compound & space group & case & functional & remark & ⁶⁹Ga isotropic hyperfine coupling [MHz] & anisotropic part (A∥ − a_iso)/2 of the ⁶⁹Ga hyperfine interaction [MHz] \\
\hline
wurtzite gallium mononitride & - & copper substituting for gallium, charge +1, spin 3/2, about C3v symmetry, nucleus: Ga with 4 N at 1.94 to 1.96 Å, 5.2 Å from the atom with the most spin & DD-PBE0 on HSE06 geometries & the isotropic part lacks core polarization & -3.08 & -0.07 \\
β-gallium sesquioxide & #12 & germanium substituting for gallium complexed with a vacancy on the gallium sublattice, charge -1, spin 1/2, on the Ga site with 4 O at a mean 1.84 Å and the Ga site with 4 O at a mean 1.84 Å, about Cs symmetry, nucleus: Ga with 6 O at 1.91 to 2.05 Å, 2.05 Å from the atom with the most spin, mean of 2 alike & DD-PBE0 on HSE06 geometries & this charge is never the stable one; the isotropic part lacks core polarization & -83.8 & 1.33 \\